First-principles data

1. H interstitial in 3:1:2 (In:Al:Zn) amorphous In-Al-Zn oxide, 154-atom sample no. 2, Fermi level at the conduction band minimum, against ½H2: HSE06 (relaxed in HSE06) (remark: a learned potential made the glass; the activation energy is too high, to judge by measurements on In-Ga-Zn oxides) lowest formation energy plus long-range migration barrier (charge +1) 0.26 eV
2. interstitial hydrogen in amorphous indium zinc oxide (In:Zn = 1:3), 153-atom sample no. 4, Fermi level at the conduction band minimum, against ½H2: HSE06 (relaxed in HSE06) (remark: a learned potential made the glass; the activation energy is too high, to judge by measurements) lowest formation energy plus long-range migration barrier (charge +1) 0.17 eV
3. H interstitial in 1:1:1 (In:Ga:Mg) amorphous In-Ga-Mg oxide, 154-atom sample no. 4, Fermi level at the conduction band minimum, against ½H2: HSE06 (remark: a learned potential made the glass; the activation energy is too high, to judge by measurements on In-Ga-Zn oxides) lowest formation energy plus long-range migration barrier (charge +1) 0.64 eV
4. H interstitial in amorphous In-Ga-Sn-Zn-O with atomic ratio In:Ga:Sn:Zn = 2:1:1:2, 145-atom sample no. 3, Fermi level at the conduction band minimum, against ½H2: r²SCAN (remark: a learned potential made the glass; the activation energy is too high, to judge by measurements on In-Ga-Zn oxides) lowest formation energy plus long-range migration barrier (charge +1) -0.09 eV
5. amorphous InGaZnO4 containing an H_i defect, 168-atom sample no. 5, Fermi level at the conduction band minimum, against ½H2: DD-PBE0 (remark: a learned potential made the glass; the activation energy is too high, to judge by measurements) lowest formation energy plus long-range migration barrier (charge +1) 0.63 eV
6. interstitial H in amorphous In-Ge oxide (In:Ge = 5:1), 155-atom sample no. 4, Fermi level at the conduction band minimum, against ½H2: HSE06 (relaxed in HSE06) (remark: a learned potential made the glass; the activation energy is too high, to judge by measurements on In-Ga-Zn oxides) lowest formation energy plus long-range migration barrier (charge +1) -0.16 eV
7. H interstitial in 3:1:2 (In:W:Zn) amorphous In-W-Zn oxide, 155-atom sample no. 2, Fermi level at the conduction band minimum, against ½H2: HISS (remark: a learned potential made the glass; the activation energy is too high, to judge by measurements on In-Ga-Zn oxides) lowest formation energy plus long-range migration barrier (charge +1) 0.88 eV
8. interstitial hydrogen in amorphous indium tungsten oxide (In:W = 5:1), 165-atom sample no. 1, Fermi level at the conduction band minimum, against ½H2: HSE06 (remark: a learned potential made the glass; the activation energy is too high, to judge by measurements on In-Ga-Zn oxides) lowest formation energy plus long-range migration barrier (charge +1) 0.39 eV
9. interstitial H in amorphous In2O3 (in cells of 150 atoms), 150-atom sample no. 6, Fermi level at the conduction band minimum, against ½H2: r²SCAN (remark: a learned potential made the glass; the activation energy is too high, to judge by measurements on In-Ga-Zn oxides) lowest formation energy plus long-range migration barrier (charge +1) -0.38 eV
10. H interstitial in 1:1:1 (In:Sn:Zn) amorphous In-Sn-Zn oxide, 150-atom sample no. 5, Fermi level at the conduction band minimum, against ½H2: DD-PBE0 (remark: a learned potential made the glass; the activation energy is too high, to judge by measurements on In-Ga-Zn oxides) lowest formation energy plus long-range migration barrier (charge +1) 0.37 eV
11. interstitial hydrogen in amorphous indium tungsten oxide (In:W = 14:1), 156-atom sample no. 6, Fermi level at the conduction band minimum, against ½H2: HSE06 (relaxed in HSE06) (remark: a learned potential made the glass; the activation energy is too high, to judge by measurements on In-Ga-Zn oxides; the highest saddle's energy is only estimated) lowest formation energy plus long-range migration barrier (charge +1) 0.01 eV
12. interstitial hydrogen in amorphous indium titanium oxide (In:Ti = 5:1), 155-atom sample no. 6, Fermi level at the conduction band minimum, against ½H2: DD-PBE0 (remark: a learned potential made the glass; the activation energy is too high, to judge by measurements on In-Ga-Zn oxides) lowest formation energy plus long-range migration barrier (charge +1) 0.50 eV